Computed values

| formula | symmetry | theory | result |
|---|---|---|---|
| NbNiSn | P6_3/mmc | PET-OMat-S (machine-learned potential) | isotropic shear modulus μ (Hill approximation) 59.41 GPa; E_Hill 157.6 GPa; C11 233.3 GPa; C12 136.0 GPa; C13 104.5 GPa; C33 211.8 GPa |
| TaNb2Si6 | C222 | MACE-MPA-0 (machine-learned potential) | isotropic shear modulus μ (Hill approximation) 144.4 GPa; E_Hill 360.2 GPa; Poisson's ratio from the Hill-averaged bulk and shear moduli 0.247; polycrystalline longitudinal sound velocity 7.972 km s⁻¹; v_t (polycrystal) 4.619 km s⁻¹; Debye characteristic temperature from elastic data 624.5 K |
| CaY3Pt4Cd2 | C2 | PET-OMAD-S (machine-learned potential) | isotropic shear modulus μ (Hill approximation) 33.68 GPa; E_Hill 90.91 GPa; highest Gamma-point phonon wavenumber of the calculated cell 227.6 cm-1; ΔE_mix vs. Immm Ca2Pt2Cd and Immm Y2Pt2Cd -0.559 meV atom⁻¹; Poisson's ratio from the Hill-averaged bulk and shear moduli 0.350; polycrystalline longitudinal sound velocity 3.768 km s⁻¹ |
| RbNaLiAs | R3m | PET-OMat-S (machine-learned potential) | isotropic shear modulus μ (Hill approximation) 7.29 GPa; E_Hill 18.64 GPa; C11 37.76 GPa; C12 9.15 GPa; C13 5.13 GPa; C33 19.69 GPa |
| Ag3ScCl6 | R-3 | MACE-MPA-0 (machine-learned potential) | isotropic shear modulus μ (Hill approximation) 8.31 GPa; E_Hill 23.10 GPa; C11 52.01 GPa; C12 33.95 GPa; C13 25.53 GPa; C33 43.87 GPa |
| Sc3Pd2Ru | P4/mmm | MACE-MPA-0 (machine-learned potential) | isotropic shear modulus μ (Hill approximation) 46.92 GPa; E_Hill 123.8 GPa; C11 189.3 GPa; C12 75.50 GPa; C13 85.66 GPa; C33 155.1 GPa |
| YInF6 | Fm-3m | SevenNet-0 (machine-learned potential) | isotropic shear modulus μ (Hill approximation) 31.74 GPa; E_Hill 84.61 GPa; C11 204.0 GPa; C12 24.55 GPa; C44 13.02 GPa; Poisson's ratio from the Hill-averaged bulk and shear moduli 0.333 |
| Zr3Zn | Pmmm | PET-OMat-S (machine-learned potential) | isotropic shear modulus μ (Hill approximation) 26.00 GPa; E_Hill 70.78 GPa; Poisson's ratio from the Hill-averaged bulk and shear moduli 0.361; polycrystalline longitudinal sound velocity 4.209 km s⁻¹; v_t (polycrystal) 1.962 km s⁻¹; Debye characteristic temperature from elastic data 239.0 K |